* clean (110) facet of Mo, reaction pyridine → C5H4N* + H* (by C-H scission), 1.12 nm² cell: r²SCAN+rVV10 dTS(C–H) of the bond cleaved in the reaction 1.66 Å, lower bound on the saddle-point imaginary frequency 1086 1/cm, zero-point energy of the transition state less that of the separated reactants -0.25 eV